Computed values

The (10-11) surface of PdAu2 (space group R-3m) (13.5 Å film) was studied in r²SCAN (remark: doubtful), where its average DOS within approximately ±0.2 eV of the Fermi level equals 0.449 states/eV per atom. Within r²SCAN, Ti6AuAs2 (space group P-62m) is found to have a cell length a of 7.028 angstrom, a c lattice constant of 3.483 angstrom, a crystal density of 7.068 g/cm3, an average distance from each atom to its closest neighbor of 2.632 angstrom and a shortest interatomic distance of 2.565 angstrom. Within LDA, Ta substituting for Zr in ZrGe (space group #62) (sublattice concentration 1/16) (remark: doubtful: it includes the strain energy of another functional's geometry) is found to have a ΔE_sub of 1.61 eV. Ni substituting for Cu in Sr2Pt4CuAl3 (space group P-4m2) (1 in 4) was studied in OFR2 (remark: doubtful: it includes the strain energy of another functional's geometry), where its ΔE_sub equals 0.29 eV.